Calculated properties

Q: What does LDA give for a two-dimensional crystal of In$_{4}$TeSe$_{2}$S (space group No. 6) (1 layer) (remark: doubtful)?
A: The ionization potential is 6.06 eV.

Task: estimate the PBE result for CoCu (space group No. 166).
Answer: electronic density of states near the Fermi level (within about 0.4 eV) 0.940 states/eV per atom, spin polarisation near the Fermi level -61.81 % and maximum spin magnetic moment on a single atom 1.603 Bohr magnetons

Q: What does PBEsol give for a substitutional nitrogen impurity at the oxygen site (N$_{O}$) (site 3 of 4) in ordered W$_{0.5}$Mo$_{0.5}$O$_{3}$ (space group No. 35) (4.17% N)?
A: The net spin magnetization integrated over the cell is 1 Bohr magnetons and the maximum spin magnetic moment on a single atom is 0.407 Bohr magnetons.

Task: estimate the PBEsol result for Sb2SSeTe (010) (space group P2_1/m) (4.1 Å thick film).
Answer: average nearest-neighbor distance 2.550 angstrom, separation of the film's two opposite outermost atomic planes 3.110 angstrom and minimum interatomic distance 2.419 angstrom

Q: What does SevenNet-0+D3(BJ) (machine-learned potential) give for ordered Ge$_{0.5}$Sn$_{0.5}$O$_{2}$ (space group No. 14)?
A: The E$_{form}$ is -1.76 eV per atom.

Q: What does r2SCAN give for PbSb$_{2}$O$_{3}$S$_{3}$ (space group No. 8)?
A: The lattice constant a is 5.887 angstrom, the length of lattice vector b is 9.914 angstrom and the cell length c is 5.885 angstrom.

Task: estimate the r2SCAN result for the neutral hydrogen interstitial (H$_{i}$) in CdO (space group No. 225) (32-atom cell, Cd-rich) (remark: doubtful: it includes the strain energy of another functional's geometry).
Answer: E$_{form}$ 0.29 eV

Task: estimate the rVV10 result for a two-dimensional crystal of PbSnSe$_{2}$Te (space group No. 160) (3 layers).
Answer: electronic density of states near the Fermi level (within about 0.2 eV) 0.430 states/eV per atom